As measured, unstrained CdS (sphalerite, F-43m) has a band gap of 2.42 eV (298 K).
Task: estimate the HSE06 hybrid DFT result for zinc-blende CdS (F-43m) (-1% uniaxial strain along [001]).
Answer: calculated minimum direct band gap 1.874 eV

Task: estimate the HSEsol result for Ga1 In2 Sb3 (No. 119).
Answer: calculated minimum direct band gap 0.185 eV

As measured, unstrained PbS (rocksalt, Fm-3m) has a smallest direct gap of 0.41 eV (300 K, direct).
Q: What does HSEsol give for galena (PbS) (+3% uniaxial strain along [110])?
A: The calculated minimum direct band gap is 0.696 eV.

Q: What does HSE06@PBE give for magnesite (MgCO$_3$) (+0.75% biaxial strain in the (0001) plane)?
A: The calculated minimum direct band gap is 7.662 eV.

Q: What does DSH give for Au1 Ba2 I1 O2 (No. 166)?
A: The calculated minimum direct band gap is 4.847 eV.

Task: estimate the DFT (PBEsol) result for Cu4TiTe4 (I-42m) (at 4 GPa).
Answer: calculated minimum direct band gap 1.168 eV

Q: What does MN15 give for Se1 Te2 (No. 160) (at 1 GPa)?
A: The calculated minimum direct band gap is 1.835 eV.

Q: What does HSE06 hybrid DFT give for orthorhombic CsSnBr3 (Pnma)?
A: The calculated minimum direct band gap is 3.393 eV.

Task: estimate the DFT (PBEsol) result for Al5 Ga1 P6 (No. 21).
Answer: calculated minimum direct band gap 1.464 eV

When unstrained SnS (orthorhombic, Pnma) is measured, the smallest direct gap is 1.3 eV.
Task: estimate the DFT-LDA result for alpha-SnS (Pnma) (+3% biaxial strain in the (001) plane, other dimensions held).
Answer: calculated minimum direct band gap 0.912 eV

Q: What does SCAN give for ZnWN2 (P63/mmc) (-2.25% biaxial strain in the (10-10) plane, other dimensions held)?
A: The calculated minimum direct band gap is 1.919 eV.

Task: estimate the M08-SO result for Cd1 Li1 Na1 O4 Ti1 (No. 82) (-1.5% biaxial strain in the (001) plane).
Answer: calculated minimum direct band gap 7.710 eV

Q: What does HSE06 hybrid DFT give for Be1 Mg1 Se4 Zn2 (No. 156)?
A: The calculated minimum direct band gap is 3.005 eV.

Q: What does r2SCANh give for Cd1 Li1 O2 Rb1 (No. 12) (+2% biaxial strain in the (001) plane)?
A: The calculated minimum direct band gap is 2.441 eV.

Task: estimate the HSE06 hybrid DFT result for InGa3Al2Sb6 (Pmm2).
Answer: calculated minimum direct band gap 0.910 eV

Experimentally, P (black phosphorus, Cmce) has a band gap of 0.3 eV (direct).
Task: estimate the DFT-LDA result for P (No. 38).
Answer: calculated minimum direct band gap 0.943 eV

Task: estimate the HISS+SOC result for Zr4STe7 (P3m1) (remark: doubtful: the gap is so narrow that the bands may be crossed or inverted).
Answer: calculated minimum direct band gap 1.034 eV

Task: estimate the GW (G0W0@r2SCAN) result for Al1 Cd1 Ga1 Se3 Te1 (No. 1) (on the lattice of CdInAlSe3Te).
Answer: calculated minimum direct band gap 2.719 eV

Task: estimate the DFT (PBEsol) result for Al1 Ga3 P2 Sb2 (No. 35) (on the lattice of Ga3AlP2As2).
Answer: calculated minimum direct band gap 0.287 eV

Experiment gives Al2 O3 (sapphire, R-3c) a band gap of 9.0 eV.
Q: What does HSE06 hybrid DFT give for Al2 O3 (No. 160)?
A: The calculated minimum direct band gap is 6.065 eV.

Q: What does HSE06 hybrid DFT give for Ba3 Lu2 Se6 (No. 139)?
A: The calculated minimum direct band gap is 1.996 eV and the direction-averaged hole mass m$_h$ (harmonic mean) is 0.518 m₀.

Task: estimate the optB88-vdW result for Cd3 Mg1 Se1 Te3 (No. 25).
Answer: calculated minimum direct band gap 0.805 eV

Task: estimate the HSE06 hybrid DFT result for Cl6 Na1 Rb1 Sn2 (No. 146) (on the lattice of KNaSn2Cl6).
Answer: calculated minimum direct band gap 3.966 eV

Task: estimate the HSE06 hybrid DFT result for Co2SbAsO2 (P21).
Answer: calculated minimum direct band gap 2.193 eV

Task: estimate the r2SCAN+rVV10 result for CuAgHgSiTe4 (I-4).
Answer: calculated minimum direct band gap 0.192 eV

Task: estimate the GW (G0W0@PBE) result for MgHgO2 (R-3m).
Answer: calculated minimum direct band gap 3.446 eV

Q: What does HSE06 hybrid DFT give for AcAgOS (P4/nmm)?
A: The calculated minimum direct band gap is 2.180 eV.

Task: estimate the HSE06 hybrid DFT result for Al1 Mg2 Na1 Te4 (No. 121).
Answer: calculated minimum direct band gap 3.051 eV

Task: estimate the GLLB-SC result for Cd1 Se4 Si1 Tl2 (No. 121) (on the lattice of MgTl2SiSe4).
Answer: calculated minimum direct band gap 1.827 eV

Task: estimate the HSE06 hybrid DFT result for Al3 O6 Y1 (No. 146) (+2.25% uniaxial strain along [0001], other dimensions held).
Answer: calculated minimum direct band gap 6.981 eV, E$_{strain}$ 4.810 meV per atom and uniaxial stress (tension positive) 7.067 GPa

Q: What does DD-r2SCANH give for ordered Mg$_{0.25}$Cd$_{0.75}$Se (No. 156)?
A: The calculated minimum direct band gap is 2.409 eV.

Q: What does r2SCAN0 give for Au1 Cs1 I1 Rb1 (No. 216)?
A: The calculated minimum direct band gap is 4.615 eV.